First-principles data

Task: estimate the rev-vdW-DF2 with HSE06 band edges result for B replacing S (BS) in hexagonal CdS (using elemental reference phases for the atomic chemical potentials) (remark: not checked against measurements).
Answer: E_form (EF at midgap) 4.52 eV and defect charge state q (EF at midgap) 1 e

Q: What does r2SCAN+rVV10 with HSE06 band edges give for interstitial Cu in zinc-blende GaSb in F-43m (with the pure elements as reservoirs) (remark: an unsure finite-size correction; a lower state may be missing; not checked against measurements)?
A: The E_form (EF at midgap) is 1.49 eV and the defect charge state q (EF at midgap) is 1 e.

Task: estimate the r2SCAN with HSE06 band edges result for La replacing Al (LaAl) in Al7ScN8 in Cm (ordered-alloy cell, site 2a, N coordination number 4, mean distance to these N atoms 1.91 Å, with elemental reference states as the atomic chemical potentials) (remark: not converged with the cell's size; not checked against measurements).
Answer: E_form (EF at midgap) 2.51 eV and defect charge state q (EF at midgap) 0.00 e

Task: estimate the rev-vdW-DF2 with HSE06 band edges result for interstitial F in zinc-blende InSb in F-43m (with the pure elements as reservoirs) (remark: an unsure finite-size correction; a lower state may be missing; not checked against measurements).
Answer: E_form (EF at midgap) -2.53 eV and defect charge state q (EF at midgap) -1 e

Q: What does HSE06 give for an interstitial Cr atom (Cr(i)) in 3R-MoS2 in R3m (using elemental reference phases for the atomic chemical potentials) (remark: a lower state may be missing; a hybrid suits this metal reservoir poorly; not checked against measurements)?
A: The E_form (EF at midgap) is 0.80 eV, the defect charge state q (EF at midgap) is 1 e, the formation energy in the +2 charge state with the Fermi level at the valence band maximum is -0.21 eV, the formation energy in the +1 charge state with the Fermi level at the valence band maximum is 0.13 eV and the formation energy in the 0 charge state with the Fermi level at the valence band maximum is 1.40 eV.

Task: estimate the rev-vdW-DF2 with HSE06 band edges result for an interstitial Li atom (Li(i)) in cubic La2O3 in Ia-3 (using elemental reference phases for the atomic chemical potentials) (remark: a lower state may be missing; not checked against measurements).
Answer: E_form (EF at midgap) -1.05 eV and defect charge state q (EF at midgap) 1 e

Q: What does r2SCAN with HSE06 band edges give for interstitial Li in B-Ta2O5 in C2/c (with the pure elements as reservoirs) (remark: a lower state may be missing; not checked against measurements)?
A: The E_form (EF at midgap) is -3.28 eV and the defect charge state q (EF at midgap) is 1 e.

Task: estimate the HSE06 result for Mg replacing Zr (MgZr) in ZrHfO4 in Cmmm (using elemental reference phases for the atomic chemical potentials) (remark: a hybrid suits this metal reservoir poorly; not checked against measurements).
Answer: E_form (EF at midgap) 4.21 eV, defect charge state q (EF at midgap) -2 e and formation energy in the -2 charge state with the Fermi level at the valence band maximum 9.53 eV

Task: estimate the HSE06 result for Gd replacing Mg (GdMg) in B1 MgO (using elemental reference phases for the atomic chemical potentials) (remark: a lower state may be missing; the guest's 4f shell is frozen; not checked against measurements).
Answer: E_form (EF at midgap) 0.38 eV, defect charge state q (EF at midgap) 1 e and formation energy in the +1 charge state with the Fermi level at the valence band maximum -2.89 eV

Task: estimate the rev-vdW-DF2 with HSE06 band edges result for an interstitial C atom (C(i)) in zinc blende AlAs (using elemental reference phases for the atomic chemical potentials) (remark: a lower state may be missing; not checked against measurements).
Answer: E_form (EF at midgap) 4.50 eV and defect charge state q (EF at midgap) 0.00 e

Q: What does HSE06 give for Ru on Si's site in GeSi3 in P-4m2 (an ordered alloy, on the 1c site with 4 Si neighbours at a mean 2.36 Å, with the pure elements as reservoirs) (remark: a hybrid suits this metal reservoir poorly; not checked against measurements)?
A: The E_form (EF at midgap) is 0.81 eV, the defect charge state q (EF at midgap) is 0.00 e and the formation energy in the 0 charge state with the Fermi level at the valence band maximum is 0.81 eV.

Q: What does HSE06 give for S replacing O (SO) in ZrO2 in Pca2_1 (Wyckoff 4a site with 3 Zr + 1 O neighbours, mean distance 2.23 Å, chemical potentials set to the elemental phases) (remark: not checked against measurements)?
A: The E_form (EF at midgap) is 4.80 eV, the defect charge state q (EF at midgap) is 0.00 e, the formation energy in the +4 charge state with the Fermi level at the valence band maximum is -2.28 eV, the formation energy in the +2 charge state with the Fermi level at the valence band maximum is 0.77 eV and the formation energy in the 0 charge state with the Fermi level at the valence band maximum is 4.80 eV.

Task: estimate the r2SCAN with HSE06 band edges result for Fe on Si's site in zinc-blende GeSi in F-43m (with the pure elements as reservoirs) (remark: not checked against measurements).
Answer: E_form (EF at midgap) 2.15 eV and defect charge state q (EF at midgap) 0.00 e

Task: estimate the r2SCAN with HSE06 band edges result for an interstitial C atom (C(i)) in sellaite (MgF2) (using elemental reference phases for the atomic chemical potentials) (remark: a lower state may be missing; not checked against measurements).
Answer: E_form (EF at midgap) 8.38 eV and defect charge state q (EF at midgap) 0.00 e

Task: estimate the rev-vdW-DF2 with HSE06 band edges result for a substitutional Sb dopant (SbTe) in trigonal Te (using elemental reference phases for the atomic chemical potentials) (remark: an unsure finite-size correction; not checked against measurements).
Answer: E_form (EF at midgap) 0.15 eV and defect charge state q (EF at midgap) -1 e

Q: What does rev-vdW-DF2 with HSE06 band edges give for an interstitial Al atom (Al(i)) in baddeleyite-type HfO2 (using elemental reference phases for the atomic chemical potentials) (remark: a lower state may be missing; an unsure finite-size correction; not checked against measurements)?
A: The E_form (EF at midgap) is -0.15 eV and the defect charge state q (EF at midgap) is 3 e.

Q: What does rev-vdW-DF2 with HSE06 band edges give for S replacing N (SN) in BN in F-43m (using elemental reference phases for the atomic chemical potentials) (remark: not converged with the cell's size; not checked against measurements)?
A: The E_form (EF at midgap) is 5.98 eV and the defect charge state q (EF at midgap) is 1 e.

Task: estimate the r2SCAN with HSE06 band edges result for Y replacing Pb (YPb) in ZrPbO3 in Pbam (4h position coordinated to 8 O (mean distance 2.73 Å), μi referenced to the elemental phases) (remark: not checked against measurements).
Answer: E_form (EF at midgap) -5.76 eV and defect charge state q (EF at midgap) 1 e

Task: estimate the r2SCAN with HSE06 band edges result for an interstitial N atom (N(i)) in cubic BP (using elemental reference phases for the atomic chemical potentials) (remark: a lower state may be missing; not checked against measurements).
Answer: E_form (EF at midgap) 3.65 eV and defect charge state q (EF at midgap) 1 e

Task: estimate the HSE06 result for Ga on Ti's site in anatase TiO2 in I41/amd (with the pure elements as reservoirs) (remark: a hybrid suits this metal reservoir poorly; not checked against measurements).
Answer: E_form (EF at midgap) 5.49 eV, defect charge state q (EF at midgap) -1 e and formation energy in the -1 charge state with the Fermi level at the valence band maximum 7.33 eV

Q: What does HSE06 give for Cu replacing Si (CuSi) in 4H-SiC (Wyckoff site 2b, CN = 4 (C), d_avg = 1.89 Å, elemental reservoirs) (remark: not checked against measurements)?
A: The E_form (EF at midgap) is 5.48 eV, the defect charge state q (EF at midgap) is -1 e, the formation energy in the +1 charge state with the Fermi level at the valence band maximum is 5.63 eV, the formation energy in the 0 charge state with the Fermi level at the valence band maximum is 5.77 eV, the formation energy in the -1 charge state with the Fermi level at the valence band maximum is 7.05 eV and the formation energy in the -2 charge state with the Fermi level at the valence band maximum is 8.91 eV.

Q: What does HSE06 give for an interstitial Na atom (Na(i)) in B4C in Cm (using elemental reference phases for the atomic chemical potentials) (remark: a lower state may be missing; not checked against measurements)?
A: The E_form (EF at midgap) is 4.81 eV, the defect charge state q (EF at midgap) is 1 e and the formation energy in the +1 charge state with the Fermi level at the valence band maximum is 2.91 eV.

Q: What does r2SCAN with HSE06 band edges give for P replacing Al (PAl) in CuAu-ordered AlGaAs2 (atomically ordered alloy, each species in equilibrium with its pure elemental phase) (remark: not checked against measurements)?
A: The E_form (EF at midgap) is 3.06 eV and the defect charge state q (EF at midgap) is 1 e.

Q: What does HSE06 give for Ge replacing B (GeB) in cubic BAs in F-43m (using elemental reference phases for the atomic chemical potentials) (remark: not checked against measurements)?
A: The E_form (EF at midgap) is 2.06 eV, the defect charge state q (EF at midgap) is 1 e and the formation energy in the +1 charge state with the Fermi level at the valence band maximum is 1.15 eV.